DFT results

| compound | symmetry | method | result |
|---|---|---|---|
| MoTi3N4 | No. 139 | r2SCAN | net magnetic moment μ 0.00 μB per atom |
| LiCu4Mg9BeAl5Te20 | P1 | HSE06 | calculated E_g 2.68 eV |